DFT results

| crystal | space group | case | theory | density of states within about 0.4 eV of the Fermi level [states/eV per atom] |
|---|---|---|---|---|
| sodium nitride | P6/mmm | C dopant on a N site (C_{N}), 1 of 8 replaced | DFT (PBEsol) | 0.264 |